compound & symmetry & method & result \\
\hline
Ca2CuAl4Ge2 & I4/mmm & r2SCAN & electron occupation of the 3d subshell per copper atom 9.7; band center ε_3d − E$_F$ of occupied Cu states -4.90 eV; electron occupation of the 3p subshell per aluminum atom 2.2; band center ε_3p − E$_F$ of occupied Al states -4.53 eV; electron occupation of the 4s subshell per germanium atom 1.5; band center ε_4s − E$_F$ of occupied Ge states -8.91 eV \\
Fe2V4O13 & P21/c & r2SCAN+U & electron occupation of the 3d subshell per iron atom 5.5; centre of gravity of the occupied Fe 3d states with respect to the top of the valence band -5.55 eV; electron occupation of the 3d subshell per vanadium atom 2.9; centre of gravity of the occupied V 3d states with respect to the top of the valence band -3.22 eV; electron occupation of the 2p subshell per oxygen atom 4.8; centre of gravity of the occupied O 2p states with respect to the top of the valence band -2.30 eV \\
ordered Mg$_{1.5}$Zn$_{0.5}$Rh & Cmmm & r2SCAN & electron occupation of the 4d subshell per rhodium atom 8.9; band center ε_4d − E$_F$ of occupied Rh states -2.21 eV; electron occupation of the 3d subshell per zinc atom 10; band center ε_3d − E$_F$ of occupied Zn states -7.72 eV \\
HfTi3Sb2 & Pmc21 & r2SCAN & electron occupation of the 5p subshell per antimony atom 3.7; band center ε_5p − E$_F$ of occupied Sb states -3.87 eV \\
AsCCrNa$_3$O$_7$ & P2$_1$/m & r2SCAN+U & electron occupation of the 3d subshell per chromium atom 4.4; centre of gravity of the occupied Cr 3d states with respect to the top of the valence band -1.69 eV; electron occupation of the 2p subshell per carbon atom 1.4; centre of gravity of the occupied C 2p states with respect to the top of the valence band -8.28 eV; electron occupation of the 4s subshell per arsenic atom 0.5; centre of gravity of the occupied As 4s states with respect to the top of the valence band -10.84 eV \\
CrGe$_2$La$_6$S$_{14}$ & P1 & r2SCAN & electron occupation of the 5d subshell per lanthanum atom 1.7; electron occupation of the 4f subshell per lanthanum atom 0.2; centre of gravity of the occupied La 4f states with respect to the top of the valence band -2.82 eV; electron occupation of the 3d subshell per chromium atom 4.7; centre of gravity of the occupied Cr 3d states with respect to the top of the valence band -2.07 eV; electron occupation of the 4s subshell per germanium atom 1.1 \\
BrLa$_3$N$_2$ & P6$_3$/mmc & r2SCAN & electron occupation of the 4p subshell per bromine atom 5.3; band center ε_4p − E$_F$ of occupied Br states -6.28 eV \\
C$_{14}$H$_{18}$Br$_2$HgN$_2$ & P$\bar{1}$ & r2SCAN+rVV10 & electron occupation of the 2p subshell per carbon atom 2.9; centre of gravity of the occupied C 2p states with respect to the top of the valence band -4.23 eV; electron occupation of the 4p subshell per bromine atom 5.6; centre of gravity of the occupied Br 4p states with respect to the top of the valence band -0.77 eV \\
RbIF4 & C2/c & r2SCAN & electron occupation of the 4p subshell per rubidium atom 6.0; centre of gravity of the occupied Rb 4p states with respect to the top of the valence band -8.94 eV; electron occupation of the 5p subshell per iodine atom 3.0; centre of gravity of the occupied I 5p states with respect to the top of the valence band -3.33 eV; electron occupation of the 2p subshell per fluorine atom 5.5; centre of gravity of the occupied F 2p states with respect to the top of the valence band -3.72 eV \\
Fe$_5$Ti$_6$ & Immm & r2SCAN & electron occupation of the 3d subshell per titanium atom 2.9; band center ε_3d − E$_F$ of occupied Ti states -1.95 eV; electron occupation of the 3d subshell per iron atom 7.0; band center ε_3d − E$_F$ of occupied Fe states -1.73 eV \\
F$_4$OSeTl$_2$ & Cmcm & r2SCAN+rVV10 & electron occupation of the 6s subshell per thallium atom 1.9; centre of gravity of the occupied Tl 6s states with respect to the top of the valence band -2.10 eV; electron occupation of the 6p subshell per thallium atom 0.5; centre of gravity of the occupied Tl 6p states with respect to the top of the valence band -3.50 eV; electron occupation of the 4p subshell per selenium atom 2.0; centre of gravity of the occupied Se 4p states with respect to the top of the valence band -5.40 eV \\
PtSb$_3$Ti$_5$ & P6$_3$/mcm & r2SCAN & electron occupation of the 3d subshell per titanium atom 3.1; band center ε_3d − E$_F$ of occupied Ti states -1.73 eV; electron occupation of the 5d subshell per platinum atom 8.9; band center ε_5d − E$_F$ of occupied Pt states -3.96 eV; electron occupation of the 5s subshell per antimony atom 1.5; band center ε_5s − E$_F$ of occupied Sb states -10.40 eV \\
At$_3$Br$_2$Cl$_6$Sb & P$\bar{1}$ & r2SCAN+rVV10 & electron occupation of the 5s subshell per antimony atom 1.3; centre of gravity of the occupied Sb 5s states with respect to the top of the valence band -11.47 eV; electron occupation of the 5p subshell per antimony atom 2.2; electron occupation of the 6p subshell per astatine atom 4.6; centre of gravity of the occupied At 6p states with respect to the top of the valence band -2.14 eV; electron occupation of the 4p subshell per bromine atom 5.2 \\
C$_8$H$_{17}$ClF$_2$N$_3$O$_2$P & P$\bar{1}$ & r2SCAN+rVV10 & electron occupation of the 2p subshell per carbon atom 2.8; centre of gravity of the occupied C 2p states with respect to the top of the valence band -4.34 eV; electron occupation of the 1s subshell per hydrogen atom 0.7; centre of gravity of the occupied H 1s states with respect to the top of the valence band -4.90 eV; electron occupation of the 3p subshell per phosphorus atom 1.4; centre of gravity of the occupied P 3p states with respect to the top of the valence band -5.75 eV \\
TiPd4Au4 & I4/mmm & r2SCAN & electron occupation of the 3d subshell per titanium atom 2.6; band center ε_3d − E$_F$ of occupied Ti states -2.88 eV; electron occupation of the 4d subshell per palladium atom 9.4; band center ε_4d − E$_F$ of occupied Pd states -2.87 eV; electron occupation of the 5d subshell per gold atom 9.7; band center ε_5d − E$_F$ of occupied Au states -4.56 eV \\
AgBiO$_6$Te & P$\bar{3}$1c & r2SCAN & electron occupation of the 5s subshell per tellurium atom 0.8; band center ε_5s − E$_F$ of occupied Te states -10.59 eV; electron occupation of the 5p subshell per tellurium atom 1.3; band center ε_5p − E$_F$ of occupied Te states -6.33 eV; electron occupation of the 2p subshell per oxygen atom 4.9; band center ε_2p − E$_F$ of occupied O states -3.57 eV \\
Sc$_5$TiZn$_6$ & Cmmm & r2SCAN & electron occupation of the 3d subshell per scandium atom 2.2; band center ε_3d − E$_F$ of occupied Sc states -1.58 eV; electron occupation of the 3d subshell per titanium atom 3.1; band center ε_3d − E$_F$ of occupied Ti states -1.20 eV; electron occupation of the 3d subshell per zinc atom 9.9; band center ε_3d − E$_F$ of occupied Zn states -7.24 eV \\
CuMgCoF6 & C2/c & r2SCAN+U & electron occupation of the 3d subshell per copper atom 9.1; centre of gravity of the occupied Cu 3d states with respect to the top of the valence band -2.12 eV; electron occupation of the 3d subshell per cobalt atom 7.1; centre of gravity of the occupied Co 3d states with respect to the top of the valence band -2.48 eV; electron occupation of the 2p subshell per fluorine atom 5.8; centre of gravity of the occupied F 2p states with respect to the top of the valence band -4.31 eV \\
La2YScTe4 & P2/m & r2SCAN+rVV10 & electron occupation of the 5s subshell per tellurium atom 1.6; band center ε_5s − E$_F$ of occupied Te states -12.58 eV; electron occupation of the 5p subshell per tellurium atom 4.5; band center ε_5p − E$_F$ of occupied Te states -4.31 eV \\
AlBa$_2$In$_4$Zn$_3$ & P$\bar{4}$m2 & r2SCAN & electron occupation of the 5p subshell per indium atom 2.8; band center ε_5p − E$_F$ of occupied In states -2.30 eV; electron occupation of the 3p subshell per aluminum atom 2.4; band center ε_3p − E$_F$ of occupied Al states -2.98 eV \\
Hf$_2$MgN$_3$ & Pnma & r2SCAN & electron occupation of the 5d subshell per hafnium atom 2.3; band center ε_5d − E$_F$ of occupied Hf states -4.91 eV; electron occupation of the 2p subshell per nitrogen atom 4.4; band center ε_2p − E$_F$ of occupied N states -4.91 eV \\
Cl$_6$KPbY & P$\bar{3}$1c & r2SCAN+rVV10 & electron occupation of the 3p subshell per chlorine atom 5.5; centre of gravity of the occupied Cl 3p states with respect to the top of the valence band -1.54 eV \\
Ca2GaTaO6 & P21/c & r2SCAN & electron occupation of the 2p subshell per oxygen atom 5.1; centre of gravity of the occupied O 2p states with respect to the top of the valence band -1.75 eV \\
Ca$_2$Ge$_4$PdPt$_3$ & P$\bar{4}$m2 & r2SCAN & electron occupation of the 4d subshell per palladium atom 9.3; band center ε_4d − E$_F$ of occupied Pd states -3.59 eV; electron occupation of the 5d subshell per platinum atom 9.0; band center ε_5d − E$_F$ of occupied Pt states -4.00 eV; electron occupation of the 4s subshell per germanium atom 1.5; band center ε_4s − E$_F$ of occupied Ge states -9.14 eV \\